Simulation summary

Formula; Space group; Theory; Theoretical density [g/cm3]; Formation energy with respect to competing phases [meV per atom]; E_coh per atom [eV/atom]
Ag1 F3; C2221, #20; r²SCAN; 4.88; 25; 2.51